amorphous oxide with a metal composition of In:Ga:Zn = 4:1:1, O atom (bonded to 1 In and 2 Ga; 3.75 Å from the defect) at interstitial H (charge -1; as H on metal; nearest metals Ga at 1.6 Å, Zn at 1.8 Å, In at 2.5 Å, Zn at 2.7 Å and Ga at 3.1 Å) by LAK on r2SCAN geometries (remark: such values missed their lab check; a learned potential made the glass; usually not the lowest form at this charge; includes a lasting rearrangement of the glass) → ¹⁷O NMR quadrupolar coupling parameter C_Q 5.53 MHz